DFT results

Q: What does HSE06 give for Hf3Pd2Al3 (P-62m)?
A: The mean atomic volume is 18.3 Å³ per atom.